Ti3B2C2 in R-3m, #166, compare: mixture / PBE against the same mixture / PBE energy relative to the mixture of competing phases: 6 meV atom⁻¹
Sc2ZrIn in P4/mmm, compare: mixture / PBE against the same mixture / PBE energy relative to the mixture of competing phases: 37 meV atom⁻¹
perovskite CaNiH3, compare: mixture / PBE against the same mixture / PBE energy relative to the mixture of competing phases: -33 meV atom⁻¹